Computed values

In4Au9 [P-43m] (+3% biaxial strain in the (001) plane) was studied in DFT-PBEsol, where its density of states within about 0.4 eV of the Fermi level equals 0.265 states/eV per atom, its energy relative to the unstrained cell equals 14.38 meV/atom and its mean in-plane stress, positive in tension equals 3.348 GPa.
CuAg7 [I4/mmm] was studied in DFT-PBEsol (remark: doubtful: the k-mesh, or the interpolation on it, may be too coarse), where its mean distance to the nearest neighbour equals 2.817 Å, its lattice constant a equals 5.731 Å and its lattice constant c equals 7.826 Å.
AlIn2PAs2 [Imm2] was studied in PET-OMat-S (machine-learned potential), where its energy of formation equals -0.3 eV/atom.
CuCoIr4Ru2 [C222] was studied in DFT (LDA), where its density of states within about 0.2 eV of the Fermi level equals 1.235 states/eV per atom and its largest spin moment on one atom equals 0.000 μB.